Al(CH₃)₂Cl(a) → Al(CH₃)Cl(a) + CH₃(a) on Al-terminated Al₃Ta(110) with 8.6 adsorbed CH₃ per nm², A = 1.4 nm²; rev-vdW-DF2 (remark: the layer has a lower arrangement that the search missed; the layer rearranges into a higher form than its reference, and a lower one may exist); breaking Al-C bond distance at the TS: 2.48 Å; transition-state imaginary-mode wavenumber with immobile slab atoms, sign dropped: 24 cm⁻¹; zero-point energy correction to the forward activation energy: 0.06 eV
the reaction AlH(CH3)2* → AlH(CH3)* + CH3* on Al-terminated Ni2Al3(10-11); rev-vdW-DF2; breaking Al-C bond distance at the TS: 2.40 Å; transition-state imaginary-mode wavenumber with immobile slab atoms, sign dropped: 87 cm⁻¹; total net Bader charge of the adsorbed species in the TS geometry: -0.95 e; zero-point energy correction to the forward activation energy: -0.01 eV
reaction Al(CH3)3* → Al(CH3)2* + CH3* on Al-terminated RuAl(100) precovered with 1.9 chd per nm², 1.61 nm² cell, chd: 1,3-cyclohexadiene; rev-vdW-DF2; breaking Al-C bond distance at the TS: 3.68 Å; transition-state imaginary-mode wavenumber with immobile slab atoms, sign dropped: 196 cm⁻¹; total net Bader charge of the adsorbed species in the TS geometry: -0.40 e; zero-point energy correction to the forward activation energy: -0.06 eV
the reaction Al(Me-amd)(CH3)* → Al(Me-amd)* + CH3* on Al/Cu-terminated η2-CuAl(001) (axes b < c < a), Me-amd: N,N'-dimethylacetamidinate; rev-vdW-DF2; breaking Al-C bond distance at the TS: 2.93 Å; transition-state imaginary-mode wavenumber with immobile slab atoms, sign dropped: 66 cm⁻¹; total net Bader charge of the adsorbed species in the TS geometry: 0.20 e; zero-point energy correction to the forward activation energy: -0.03 eV
reaction AlH(CH3)2* → AlH(CH3)* + CH3* on Al-terminated γ-TiAl(110) precovered with 8.8 Cl per nm², A = 1.37 nm²; rev-vdW-DF2 (remark: the layer has a lower arrangement that the search missed; the surface itself rearranges; counts from the reactant's rearranged layer; the top may be too high, as its layer is in a higher form than the reactant's; the search may have missed a lower arrangement of the layer; may include a further rebuilding of the surface; the layer is metastable); breaking Al-C bond distance at the TS: 2.46 Å; transition-state imaginary-mode wavenumber with immobile slab atoms, sign dropped: 7 cm⁻¹; total net Bader charge of the adsorbed species in the TS geometry: -0.59 e; zero-point energy correction to the forward activation energy: 0.01 eV
Al(CH₃)₃* → Al(CH₃)₂* + CH₃* on the (111) face of Al₃Sc, Al/Sc-terminated, with 8.6 CH₃ nm⁻² preadsorbed, A = 1.16 nm²; rev-vdW-DF2 (remark: the barrier may be too high, as the path starts above the reactants' lowest state); breaking Al-C bond distance at the TS: 2.72 Å; transition-state imaginary-mode wavenumber with immobile slab atoms, sign dropped: 206 cm⁻¹; total net Bader charge of the adsorbed species in the TS geometry: -0.61 e; zero-point energy correction to the forward activation energy: 0.00 eV